Simulation summary

CaMg2Pt2 in P4/mmm was studied in r²SCAN, where its formation enthalpy equals -0.8 eV/atom.
Within r²SCAN, Sr2BiTaO6 in C2/m is found to have an ε_elec from r2SCAN of 5.00.
Within r2SCAN+rVV10, GaSeBr in Pnma is found to have a magnetic moment of 0.0 μB/atom.
rocksaline MgWN2 was studied in HSE, where its theoretical band-gap energy equals 1.6 eV.
Within r²SCAN, CuCrS2 in R3m is found to have a ρ of 4.57 g/cm³, an energy relative to competing phases of 10 meV per atom and a cohesive energy (E_coh) of 4.09 eV/atom.
Within phonons alone in r2SCAN, at 300 K, CuAuSn2 in P-3m1 is found to have an electron MFP at 300 K from r²SCAN of 13.2 nm.
Within LDA, Ac2CdH2 in I4/mmm is found to have a ρ of 8.47 g/cm³ and a N(EF) of 0.52 per eV per atom.
Within r2SCAN+rVV10, La4N2Se3 in C2/c is found to have a magnetic moment of 0.0 μB/atom.
Ta3Ir3ZnSb2 in Imm2 was studied in r²SCAN, where its formation enthalpy equals -0.5 eV/atom.
Al(SCN)S in Pmn21 was studied in r2SCAN+rVV10, where its static dielectric constant κ equals 6.
Within GGA-PBEsol, Pd2In3 in P-3m1 is found to have a ρ of 9.44 g/cm³ and a N(EF) of 0.28 per eV per atom.
Within r2SCAN with independent particles and rev-vdW-DF2's gap, AuCN in P6mm is found to have an IPA optical dielectric constant of 6.51 and a polarization-dependent absorption edge shift of 1.38 eV.
Within the Bethe-Salpeter equation (on r2SCAN's bands), Sr3Zr2O7 in Cmc21 (gap: G0W0) is found to have a S1 exciton binding energy (BSE) of 0.649 eV, an energy offset ΔE of the lowest optically bright exciton from the lowest singlet state of 99 meV, a splitting between the lowest singlet and the first non-dark singlet of 14 meV and a singlet–triplet energy gap ΔEST of 24.3 meV.
BaSeO3 in Pnma (no spin) was studied in r²SCAN, where its ρ equals 4.96 g/cm³ and its cohesive energy (E_coh) equals 4.66 eV/atom.
Within r2SCAN, from the Fermi surface, Y3Pt4 in R-3 is found to have a direction-averaged plasma frequency of 2.85 eV.
Within GGA-PBEsol, Ti2TcPt in Fm-3m is found to have a ρ of 10.95 g/cm³ and a N(EF) of 0.82 per eV per atom.
BaCu2Ga in P63/mmc was studied in r2SCAN+rVV10, for the best-conducting or the mean polarisation, where its lowest plasmon resonance energy (max-conductivity or avg. polarization) equals 3.09 eV.
Within r²SCAN, orthorhombic KH2PO4 is found to have a maximum electromechanical coupling coefficient k_t² of 0.2 %, a highest longitudinal piezoelectric charge constant of 2.1 pC/N, a maximum longitudinal piezoelectric constant e33 of 0.08 C/m2, a largest thin-film transverse piezoelectric coefficient e31,f of 0.11 C/m2, a largest g33 over all crystal orientations of 51.9 mV m/N and a maximum piezoelectric energy-harvesting FOM (e31,f)²/(ε_0ε_r) of 0.3 GPa.
Ra2LuTaO6 in Fm-3m was studied in r²SCAN, where its CBM effective mass equals 0.69 m_0.
low albite (NaAlSi3O8) was studied in HSE, where its theoretical smallest direct band-gap energy Eg,dir equals 6.95 eV.
Li5I2Br3 in C2/m was studied in r2SCAN+D4, where its magnetic moment equals 0.0 μB/atom.
Within r²SCAN, Zr(SCN)2S in P-1 is found to have a static dielectric constant κ of 21.
Li4Ba3SrF12 in Im-3m was studied in PBEsol, of the electrons alone, at long wavelengths, where its refractive index equals 1.625 and its refractive index anisotropy (Δn) equals 0.000.
TlNi2S3 in P-3m1 was studied in r2SCAN+rVV10, where its static dielectric constant κ equals 30.
Rb2MgGeCl6 in Amm2 was studied in r2SCAN+rVV10, where its mean atomic volume equals 27 A^3/atom.
Within r2SCAN+rVV10, averaged at 300 K, AgCdScI6 in P312 is found to have an average hole effective mass of 1.23 m_0.
Cs2Pb2Te3 in R32 was studied in r²SCAN, where its theoretical band-gap energy equals 1.1 eV.
Li2ThIn in Fm-3m was studied in r²SCAN, where its formation enthalpy equals -0.2 eV/atom.
La2BiO4Cl in P4mm was studied in HSE, where its theoretical smallest direct band-gap energy Eg,dir equals 3.08 eV.
Within r²SCAN, LiCuAs2 in P21/c is found to have a formation enthalpy of -0.2 eV/atom.
BaSr2Cu6Al3 in P-3m1 was studied in r²SCAN, where its ρ equals 4.93 g/cm³, its energy relative to competing phases equals -5 meV per atom, its cohesive energy (E_coh) equals 3.57 eV/atom and its N(EF) equals 0.45 per eV per atom.
BaH2 in P63/mmc was studied in HSE, where its theoretical smallest direct band-gap energy Eg,dir equals 3.73 eV.